Within r²SCAN, orthorhombic LaYSi2 (space group Amm2) is found to have a log-log slope of magnetic moment versus volume of -0.02 and a bulk modulus of 79.0 GPa.
Within r²SCAN, HoMn12 (space group I-4m2) (remark: 4f moments left out) is found to have a log-log slope of magnetic moment versus volume of 0.73 and a bulk modulus of 67.1 GPa.
orthorhombic YbOsB2 (space group Pnma) was studied in r²SCAN, where its log-log slope of magnetic moment versus volume equals 5.26 and its bulk modulus equals 211 GPa.
Within r²SCAN, orthorhombic Pd2NiGa (space group Fmmm) is found to have a log-log slope of magnetic moment versus volume of 2.92 and a bulk modulus of 176 GPa.
CeCo9Ge4 (space group I4/mcm) was studied in r²SCAN, where its log-log slope of magnetic moment versus volume equals 1.26 and its bulk modulus equals 155 GPa.
Within r²SCAN, orthorhombic Ta3FeRu2 (space group Cmmm) is found to have a log-log slope of magnetic moment versus volume of 1.83 and a bulk modulus of 250 GPa.
Within r²SCAN, orthorhombic NbVPd4 (space group Pmmm) is found to have a log-log slope of magnetic moment versus volume of 2.42 and a bulk modulus of 190 GPa.
Within r²SCAN, orthorhombic VAu5 (space group Cmmm) is found to have a log-log slope of magnetic moment versus volume of 0.49 and a bulk modulus of 146 GPa.
Within r²SCAN, monoclinic Zr3NbMn8 (space group Cm) is found to have a log-log slope of magnetic moment versus volume of 1.40 and a bulk modulus of 82.4 GPa.
YbSe2 (space group P4/nmm) was studied in r²SCAN, where its log-log slope of magnetic moment versus volume equals -0.22 and its bulk modulus equals 65.2 GPa.
tetragonal La3AgIn2 (space group P4/mmm) was studied in r²SCAN, where its log-log slope of magnetic moment versus volume equals 0.82 and its bulk modulus equals 49.8 GPa.
Within r²SCAN, Cr23C6-type Fe23B6 (space group Fm-3m) is found to have a log-log slope of magnetic moment versus volume of 0.75 and a bulk modulus of 187 GPa.
Within r²SCAN, hexagonal TiCoGe (space group P-62m) is found to have a log-log slope of magnetic moment versus volume of 2.13 and a bulk modulus of 166 GPa.
tetragonal TiPdAg2 (space group P4mm) was studied in r²SCAN, where its log-log slope of magnetic moment versus volume equals 1.05 and its bulk modulus equals 120 GPa.
Within r²SCAN, CaLa2Zn2 (space group P4/mbm) is found to have a log-log slope of magnetic moment versus volume of 0.10 and a bulk modulus of 36.6 GPa.
Within r²SCAN, monoclinic Ni5Rh4Ir (space group C2/m) is found to have a log-log slope of magnetic moment versus volume of 2.03 and a bulk modulus of 238 GPa.